Compound & Symmetry & Case & Functional & Remark & E$_{surf}$ [J m⁻²] \\
\hline
Ir$_{3}$Ni$_{2}$(100) & C2/m, no. 12 & film thickness 11.3 Å & DFT-PBEsol & - & 3.01 \\
TiAl & C2/m & (001) surface, 8.6 Å film & DFT (LDA) & doubtful: it includes the strain energy of another functional's geometry & 2.41 \\